Simulation summary

DFT (r2SCAN) gives Mg3ZnO4 (Cmmm) (-1% biaxial strain in the (001) plane) a lattice constant a of 5.899 Å, a b-axis lattice constant of 8.346 Å, a cell length c of 3.001 Å, a density ρ of 4.547 g/cm^3, an average nearest-neighbor distance ⟨d<sub>NN</sub>⟩ of 2.079 Å and a minimum first-shell distance around O of 2.063 Å. DFT (r2SCAN) gives KIrS2 (R-3m) a lattice constant a of 3.708 Å, a cell length c of 20.12 Å, a density ρ of 6.145 g/cm^3 and an average nearest-neighbor distance ⟨d<sub>NN</sub>⟩ of 2.585 Å. DFT (r2SCAN) predicts that HfMoGe (Pnma) (+0.5% [010] uniaxial strain) has a lattice constant a of 6.963 Å, a b-axis lattice constant of 3.549 Å, a cell length c of 8.305 Å, a density ρ of 11.23 g/cm^3, an average nearest-neighbor distance ⟨d<sub>NN</sub>⟩ of 2.627 Å and a minimum first-shell distance around Hf of 2.755 Å. r²SCAN+D3(BJ) gives gold(II) fluoride (Cmce) (+2% [001] uniaxial strain) a lattice constant a of 5.896 Å, a b-axis lattice constant of 5.850 Å, a cell length c of 5.305 Å, a density ρ of 8.529 g/cm^3, an average nearest-neighbor distance ⟨d<sub>NN</sub>⟩ of 2.088 Å and a minimum first-shell distance around F of 2.088 Å. DFT (r2SCAN) predicts that La<sub>2</sub>AsBi (R-3m) has a lattice constant a of 4.529 Å, a cell length c of 22.41 Å, a density ρ of 7.029 g/cm^3 and an average nearest-neighbor distance ⟨d<sub>NN</sub>⟩ of 3.175 Å. hybrid DFT (HSE06) gives silicon(IV) sulfide (Pna2<sub>1</sub>) a lattice constant a of 5.895 Å, a b-axis lattice constant of 7.877 Å, a cell length c of 5.799 Å, a density ρ of 2.275 g/cm^3, an average nearest-neighbor distance ⟨d<sub>NN</sub>⟩ of 2.127 Å and a minimum first-shell distance around S of 2.126 Å. When SiS2 (orthorhombic, Ibam) is measured, the density is 2.02 g/cm³. DFT (r2SCAN) gives ordered ZnS<sub>0.5</sub>Te<sub>0.5</sub> (P-4m2) (+0.8% [001] uniaxial strain) a lattice constant a of 4.069 Å, a cell length c of 5.772 Å, a density ρ of 5.047 g/cm^3, an average nearest-neighbor distance ⟨d<sub>NN</sub>⟩ of 2.448 Å, a minimum first-shell distance around S of 2.397 Å and a maximum first-shell S–neighbour separation r<sub>max</sub> of 2.397 Å. hybrid DFT (HSE06) predicts that Sc2InAlN4 (P4mm) (+1.5% biaxial strain in the (001) plane) has a lattice constant a of 3.209 Å, a cell length c of 8.715 Å, a density ρ of 5.323 g/cm^3, an average nearest-neighbor distance ⟨d<sub>NN</sub>⟩ of 2.108 Å, a minimum first-shell distance around In of 2.155 Å and a maximum first-shell In–neighbour separation r<sub>max</sub> of 2.280 Å. DFT (r2SCAN) predicts that MgCd<sub>2</sub>S<sub>3</sub> (I-4m2) (+1% [001] uniaxial strain) has a lattice constant a of 4.095 Å, a cell length c of 17.52 Å, a density ρ of 3.903 g/cm^3, an average nearest-neighbor distance ⟨d<sub>NN</sub>⟩ of 2.499 Å, a minimum first-shell distance around S of 2.454 Å and a maximum first-shell S–neighbour separation r<sub>max</sub> of 2.548 Å. DFT (r2SCAN) predicts that BaRh<sub>2</sub>Zn (R-3m) has a lattice constant a of 4.450 Å, a cell length c of 16.46 Å, a density ρ of 7.211 g/cm^3 and an average nearest-neighbor distance ⟨d<sub>NN</sub>⟩ of 2.656 Å. DFT (r2SCAN) predicts that Co<sub>4</sub>PtNi (P6/mmm) has a lattice constant a of 4.045 Å, a cell length c of 4.983 Å, a density ρ of 11.51 g/cm^3, an average nearest-neighbor distance ⟨d<sub>NN</sub>⟩ of 2.387 Å, a minimum first-shell distance around Co of 2.335 Å and a maximum first-shell Co–neighbour separation r<sub>max</sub> of 2.670 Å. DFT (r2SCAN) predicts that Zr<sub>3</sub>C<sub>2</sub>S (P6<sub>3</sub>/mmc) has a lattice constant a of 3.410 Å, a cell length c of 17.56 Å, a density ρ of 6.194 g/cm^3 and an average nearest-neighbor distance ⟨d<sub>NN</sub>⟩ of 2.369 Å. DFT (r2SCAN) predicts that In<sub>5</sub>GaSb<sub>6</sub> (C222) has a lattice constant a of 6.486 Å, a b-axis lattice constant of 19.44 Å, a cell length c of 6.487 Å, a density ρ of 5.581 g/cm^3 and an average nearest-neighbor distance ⟨d<sub>NN</sub>⟩ of 2.770 Å. DFT (r2SCAN) gives BaPtAs2O8 (C2/m) a lattice constant a of 8.153 Å, a b-axis lattice constant of 5.436 Å, a cell length c of 7.887 Å, a density ρ of 5.822 g/cm^3 and an interaxial angle β in the conventional cell of 95.18 degrees. DFT (r2SCAN) predicts that RuCo<sub>2</sub>Ni<sub>2</sub> (R-3m) ((0001) biaxial strain, ε = +1.6%) has a lattice constant a of 2.576 Å, a cell length c of 30.38 Å, a density ρ of 9.593 g/cm^3, an average nearest-neighbor distance ⟨d<sub>NN</sub>⟩ of 2.487 Å, a minimum first-shell distance around Ru of 2.574 Å and a maximum first-shell Ru–neighbour separation r<sub>max</sub> of 2.576 Å. DFT (r2SCAN) gives ZrTiCo2Cu2In2 (P-4m2) (+0.8% biaxial strain in the (110) plane) a lattice constant a of 4.375 Å, a cell length c of 6.296 Å, a density ρ of 8.459 g/cm^3, an average nearest-neighbor distance ⟨d<sub>NN</sub>⟩ of 2.666 Å, a minimum first-shell distance around In of 2.635 Å and a maximum first-shell In–neighbour separation r<sub>max</sub> of 3.148 Å. DFT (r2SCAN) gives Ir<sub>3</sub>Si<sub>2</sub> (C2/m) a lattice constant a of 6.889 Å, a b-axis lattice constant of 3.982 Å, a cell length c of 5.142 Å, a density ρ of 14.90 g/cm^3, an average nearest-neighbor distance ⟨d<sub>NN</sub>⟩ of 2.411 Å and a mean interatomic distance between iridium and its 11 nearest neighbouring atoms of 2.682 Å. In experiments on Ir3Si2 (hexagonal, P63/mmc), the density is 15.22 g/cm³. DFT (r2SCAN) gives Ag<sub>2</sub>HgSnS<sub>2</sub>Se<sub>2</sub> (Fmm2) ((001) biaxial strain, ε = -2.4%) a lattice constant a of 8.030 Å, a b-axis lattice constant of 8.254 Å, a cell length c of 12.56 Å, a density ρ of 6.043 g/cm^3, an average nearest-neighbor distance ⟨d<sub>NN</sub>⟩ of 2.503 Å and a minimum first-shell distance around Hg of 2.586 Å. r²SCAN+rVV10 gives tritin tetraoxide (P2<sub>1</sub>/c) (-1% [001] uniaxial strain) a lattice constant a of 8.169 Å, a b-axis lattice constant of 4.878 Å, a cell length c of 5.691 Å, a density ρ of 6.180 g/cm^3, an average nearest-neighbor distance ⟨d<sub>NN</sub>⟩ of 2.063 Å and a minimum first-shell distance around O of 2.058 Å. DFT (r2SCAN) predicts that NaTaN<sub>2</sub> (I-42d) has a lattice constant a of 5.331 Å, a cell length c of 8.791 Å, a density ρ of 6.166 g/cm^3 and an average nearest-neighbor distance ⟨d<sub>NN</sub>⟩ of 2.076 Å. DFT (r2SCAN) predicts that K<sub>2</sub>AuBr<sub>4</sub> (P4/mmm) has a lattice constant a of 7.491 Å, a cell length c of 4.274 Å, a density ρ of 4.118 g/cm^3, an average nearest-neighbor distance ⟨d<sub>NN</sub>⟩ of 2.814 Å and a mean nearest-neighbour (NN) separation for bromine of 2.578 Å. DFT (r2SCAN) gives Cd<sub>3</sub>Zn<sub>3</sub>Se<sub>2</sub>Te<sub>4</sub> (Cm) a lattice constant a of 22.82 Å, a b-axis lattice constant of 4.356 Å, a cell length c of 7.171 Å, a density ρ of 5.598 g/cm^3, an average nearest-neighbor distance ⟨d<sub>NN</sub>⟩ of 2.603 Å and an interaxial angle β in the conventional cell of 90.06 degrees. HSE06+D3 predicts that Sr<sub>2</sub>SeBr<sub>2</sub> (C2/m) has a lattice constant a of 4.486 Å, a cell length c of 29.88 Å, a density ρ of 3.962 g/cm^3, an average nearest-neighbor distance ⟨d<sub>NN</sub>⟩ of 3.058 Å and a mean interatomic distance between selenium and its 6 nearest neighbouring atoms of 3.149 Å. DFT (r2SCAN) predicts that ordered Hf<sub>0.25</sub>Zr<sub>0.5</sub>Ti<sub>0.25</sub>N (P-6m2) has a lattice constant a of 3.118 Å, a cell length c of 10.77 Å, a density ρ of 8.518 g/cm^3 and an average nearest-neighbor distance ⟨d<sub>NN</sub>⟩ of 2.233 Å.